Computed values

- Ba₃SeTe₂ [P3̄m1], at the lattice parameters of Pb₃SeTe₂: DFT (PBEsol) theoretical smallest valence-to-conduction band gap at the same k-point 1.120 eV